First-principles data

Crystal	Symmetry	Method	Remark	Aggregate compressional wave velocity VP [km/s]	S-wave velocity of the polycrystalline material [km/s]	θD^el [K]
Mg3TaTi2Os6	Cmmm	PBEsol	-	4.796	2.593	350.5
Al2TeSSe	Cc	PBEsol	-	3.532	2.065	224.8
MnFe2Ni	I4/mmm	PBEsol	doubtful	6.439	3.784	567.3
FePt2Ni	I-4m2	PBEsol	-	4.749	2.342	331.2
Sc2Ir6B	Fm-3m	PET-OMAD-S (machine-learned potential)	-	4.981	2.684	369.6
Co2AlSi	Fm-3m	PET-OMat-S (machine-learned potential)	-	6.820	3.463	517.9
Mg3HgSe4	P-43m	HSE06	-	3.995	1.939	216.2
ZrPtIn	F-43m	PET-OMat-S (machine-learned potential)	-	3.833	1.542	184.7
Rb2NaYCl6	Fm-3m	r2SCAN	-	3.779	2.124	226.7
Sc4Sb2PS	Cmmm	HSE06	-	5.754	3.365	396.8
TiTcCoSn	F-43m	MACE-MPA-0 (machine-learned potential)	-	5.824	3.088	417.1
FeRh2Al8	Immm	PBEsol	not the ground state	6.902	3.864	526.1
Li3AcAsP	C2/m	PBEsol	-	4.598	2.824	346.9
ZnO2	Pa-3	MACE-MPA-0 (machine-learned potential)	-	6.270	3.109	477.9
BaSrNH	Cm	PBEsol	-	3.752	2.174	263.1
Ti3Au3Zn3AlGa2	P-1	PBEsol	-	4.697	2.506	335.4
MgY2ZnCd3	Cm	PBEsol	-	3.974	2.078	245.4
Co3Pt2Ni4	C2/m	PBEsol	-	5.505	2.921	429.7
Ba3EuH4Cl4	I4mm	PBEsol	-	3.746	2.081	249.9
Ca2LaYAl4Si4	C2/m	HSE06	-	6.415	3.919	460.6
Rb2OsF6	Fm-3m	SevenNet-l3i5 (machine-learned potential)	-	2.260	1.236	154.7
ZrRuIrAl	F-43m	SG4	-	5.858	3.262	436.0
ZrTiWSi2	Cmmm	PBEsol	-	6.575	3.883	512.5
MnPdS2	R-3m	PBEsol	doubtful: it relaxed to a cell whose proportions differ from the given one's by over 8%	5.143	2.670	359.1
KBaHgSb	F-43m	PET-OMat-S (machine-learned potential)	-	2.691	1.605	158.8
Nb3Ga2C	P4132	PET-OMAD-S (machine-learned potential)	-	6.081	3.373	459.6
MgCd3TeSe3	R3m	PBEsol	-	3.595	1.672	182.1
Pd5Ni	C2/m	r2SCAN	-	4.808	2.322	319.1
RhCo3	Pm-3m	PET-OMat-S (machine-learned potential)	-	4.894	2.975	428.9
ZrAuZn2	Fm-3m	PET-OMAD-S (machine-learned potential)	-	4.128	1.985	263.4
GdVO3	Pnma	PBEsol	not the ground state	6.247	3.152	471.1
Zr4PdPt3In8	I4/mmm	PBEsol	-	4.173	2.072	258.1